{"compound": "clean α-Al2O3(0001)", "system": "C atom (bonded to 3 H and F) of intact adsorbed CH3F, coverage 0.73 per nm²", "method": "PBEsol ΔSCF on r2SCAN+rVV10 geometries", "remark": "its lab check passed, but had no case like this; less sure, as electrons probably drifted into a level that the hole pulls down", "C 1s core-level binding energy (CLBE, from the surface's pre-adsorption vacuum level, aligned to one measured peak) [eV]": 293.21}
{"compound": "amorphous SiO2 after drying, with 1.4 free OH/nm² and exposed, strained Si centers", "system": "C atom (bonded to 3 H and O; C-O 1.48 Å) of intact adsorbed SiPh(OMe)3, coverage 0.69 per nm²", "method": "r2SCAN ΔSCF on r2SCAN+rVV10 geometries", "remark": "its lab check passed, but had no case like this; one small patch, and a learned potential made the glass; the surface is metastable, as it has a lower form; at best metastable, as a reacted form is lower", "C 1s core-level binding energy (CLBE, from the surface's pre-adsorption vacuum level, aligned to one measured peak) [eV]": 292.99}
{"compound": "OH-terminated bixbyite In2O3(111) with a bridging OH density of 3.4 nm⁻²", "system": "C atom (in C6H18N3Ti; bonded to 3 H and N; one of 6 alike) of the adsorbed product of the step O-H* + Ti(NMe2)4 → O-Ti(NMe2)3* + HNMe2, coverage 0.56 per nm²", "method": "r2SCAN ΔSCF on r2SCAN+rVV10 geometries", "remark": "its lab check passed, but had no case like this; the product may have lower forms", "C 1s core-level binding energy (CLBE, from the surface's pre-adsorption vacuum level, aligned to one measured peak) [eV]": 289.80}
{"compound": "amorphous HfO2 with 6.7 OH per nm²", "system": "C atom (in a molecule with no bond to the surface; bonded to 2 H and 2 C; one of 2 alike) of intact adsorbed 3-hexyne, coverage 0.84 per nm²", "method": "HSE06 ΔSCF on r2SCAN+rVV10 geometries", "remark": "its lab check passed, but had no case like this; one small patch, and a learned potential made the glass", "C 1s core-level binding energy (CLBE, from the surface's pre-adsorption vacuum level, aligned to one measured peak) [eV]": 290.19}
{"compound": "Si(100)-(2×1) with two F atoms per dimer, one at each end", "system": "C atom (bonded to 3 H and Al; C-Al 1.97 Å; one of 2 alike) of intact adsorbed AlMe3, coverage 0.85 per nm²", "method": "HSE06 ΔSCF on r2SCAN+rVV10 geometries", "remark": "its lab check passed, but had no case like this; at best metastable, as a reacted form is lower", "C 1s core-level binding energy (CLBE, from the surface's pre-adsorption vacuum level, aligned to one measured peak) [eV]": 288.25}
{"compound": "β-Si3N4(10-10) (4.5 NH2/nm², 4.5 NH/nm²)", "system": "C atom (in C5H7O2, which has no bond to the surface; bonded to 3 H and C; one of 2 alike) of reacted acetylacetone (enol) (split into C5H7O2 (with no bond to the surface) and H (on N)), coverage 0.76 per nm²", "method": "r2SCAN ΔSCF on r2SCAN+rVV10 geometries", "remark": "its lab check passed, but had no case like this; other products may be lower", "C 1s core-level binding energy (CLBE, from the surface's pre-adsorption vacuum level, aligned to one measured peak) [eV]": 289.23}
{"compound": "hydroxylated monoclinic ZrO2(-111) surface (4.5 bridging OH/nm²)", "system": "C atom (bonded to 3 H and C) of intact adsorbed HexSH, coverage 0.75 per nm²", "method": "r2SCAN ΔSCF on r2SCAN+rVV10 geometries", "remark": "its lab check passed, but had no case like this; at best metastable, as a reacted form is lower", "C 1s core-level binding energy (CLBE, from the surface's pre-adsorption vacuum level, aligned to one measured peak) [eV]": 289.51}
{"compound": "bare Co(0001)", "system": "C atom (in C4O4W; bonded to O and W, and to 2 Co of the surface) of the adsorbed product of the step W(CO)5* → W(CO)4* + CO* (earlier: W(CO)6 dissociates at its bond to CO), coverage 1.19 per nm²", "method": "r2SCAN ΔSCF on r2SCAN+rVV10 geometries", "remark": "its lab check passed, but had no case like this; the product may have lower forms", "BE(C 1s) relative to the Fermi edge with single-line experimental calibration [eV]": 285.11}
{"compound": "bare cubic TaN(100), distorted", "system": "C atom (bonded to 3 H and C) of intact adsorbed EtCOOH, coverage 0.65 per nm²", "method": "RPBE ΔSCF on r2SCAN+rVV10 geometries", "remark": "its lab check passed, but had no case like this; the thin slab distorts; the surface is metastable, as it has a lower form; the slab is probably too thin, so it may be 0.4 eV off; at best metastable, as a reacted form is lower", "BE(C 1s) relative to the Fermi edge with single-line experimental calibration [eV]": 285.82}
{"compound": "Ir(111) with a quarter monolayer of O adsorbed at fcc hollows in a (2×2) pattern", "system": "C atom (bonded to 3 H and Si; one of 3 alike) of intact adsorbed SiMe3(OH), coverage 0.98 per nm²", "method": "RPBE ΔSCF on r2SCAN+rVV10 geometries", "remark": "its lab check passed, but had no case like this", "BE(C 1s) relative to the Fermi edge with single-line experimental calibration [eV]": 283.84}
{"compound": "hydroxylated anatase TiO2(001), with 4.7 terminal OH per nm²", "system": "C atom (in C5H9N2, which has no bond to the surface; bonded to H, C and N; one of 2 alike) of reacted 1,3-dimethylimidazol-2-ylidene (turned into C5H9N2 (with H from the slab, with no bond to the surface)), coverage 0.78 per nm²", "method": "r2SCAN ΔSCF on r2SCAN+rVV10 geometries", "remark": "the real surface's full reconstruction is left out; other products may be lower", "C 1s core-level binding energy (CLBE, from the surface's pre-adsorption vacuum level, aligned to one measured peak) [eV]": 292.42}
{"compound": "bare Mo(110)", "system": "C atom (in C4H11NSi; bonded to 2 H and C, and to 3 Mo of the surface) of reacted SiH3(NEt2) (split into C4H11NSi (on Mo) and 2 × H (on Mo)), coverage 0.89 per nm²", "method": "r2SCAN ΔSCF on r2SCAN+rVV10 geometries", "remark": "its lab check passed, but had no case like this; other products may be lower", "BE(C 1s) relative to the Fermi edge with single-line experimental calibration [eV]": 284.49}
{"compound": "clean β-Ga2O3(010) slab", "system": "C atom (bonded to H and 2 C; one of 3 alike) of intact adsorbed pyridine, coverage 0.73 per nm²", "method": "PBEsol ΔSCF on r2SCAN+rVV10 geometries", "remark": "its lab check passed, but had no case like this; the surface is metastable, as it has a lower form", "C 1s core-level binding energy (CLBE, from the surface's pre-adsorption vacuum level, aligned to one measured peak) [eV]": 291.53}
{"compound": "(0001)-oriented hexagonal La2O3 with a hydroxylated surface carrying 10.0 OH sites per nm²", "system": "C atom (in C9H24N3Zr; bonded to 2 H, N and C; one of 3 alike) of the adsorbed product of the step O-H* + Zr(NEtMe)4 → O-Zr(NEtMe)3* + HNEtMe, coverage 0.83 per nm²", "method": "HSE06 ΔSCF on r2SCAN+rVV10 geometries", "remark": "its lab check passed, but had no case like this; one of several forms of this termination; the surface is metastable, as it has a lower form; the product may have lower forms; a little less sure, as it converged slowly", "C 1s core-level binding energy (CLBE, from the surface's pre-adsorption vacuum level, aligned to one measured peak) [eV]": 289.48}
{"compound": "pristine Al(111)", "system": "C atom (in CO; bonded to O, and to Al of the surface) of the adsorbed product of the step CCTBA → CO* + C11H10Co2O5* (CCTBA dissociates at its Co-C bond), coverage 0.91 per nm²", "method": "r2SCAN ΔSCF on r2SCAN+rVV10 geometries", "remark": "its lab check passed, but had no case like this; the product may have lower forms", "BE(C 1s) relative to the Fermi edge with single-line experimental calibration [eV]": 285.77}
{"compound": "bare GaAs(110)", "system": "C atom (in C2H5; bonded to 3 H and C) of reacted GaEt3 (split into C4H10Ga (on As) and C2H5 (on Ga)), coverage 0.74 per nm²", "method": "r2SCAN ΔSCF on r2SCAN+rVV10 geometries", "remark": "its lab check passed, but had no case like this; other products may be lower", "C 1s core-level binding energy (CLBE, from the surface's pre-adsorption vacuum level, aligned to one measured peak) [eV]": 289.29}